{"compound": "amorphous InGaZnO4 (cooled at 3 K/ps)", "system": "O atom (bonded to 1 In, 2 Ga and 1 Zn; 3.23 Å from the defect) at interstitial H (charge +1; as a hydroxyl; nearest metals In at 2.3 Å, Zn at 2.4 Å, Zn at 2.4 Å, Ga at 2.7 Å and In at 2.8 Å)", "method": "HSE06 on r2SCAN geometries", "remark": "such values missed their lab check; a learned potential made the glass; includes a lasting rearrangement of the glass", "oxygen-17 quadrupolar coupling C_Q [MHz]": -2.71}
{"compound": "am-Ga2O3", "system": "O atom (bonded to 3 Ga; 2.91 Å from the defect) at interstitial H (charge -1; as H on metal; nearest metals Ga at 1.6 Å, Ga at 2.5 Å, Ga at 2.6 Å, Ga at 2.8 Å and Ga at 3.7 Å)", "method": "HSE06 on r2SCAN geometries", "remark": "such values missed their lab check; a learned potential made the glass; usually not the lowest form at this charge; includes a lasting rearrangement of the glass", "oxygen-17 quadrupolar coupling C_Q [MHz]": 6.86}